Simulation summary

## O dangling bond (backed by two Hf) with Cl in place of the O near the interface of amorphous HfO2 on monolayer MoS2, 1.2 Å into the amorphous HfO2 from interface 1
HSE06+D3(BJ) results
remark: one site in one model; not checked against measurements
passivation reaction energy (negative if exothermic) exchanging atoms with Cl2 molecules and O2 molecules (Fermi level at mid-gap of monolayer MoS2): -0.54 eV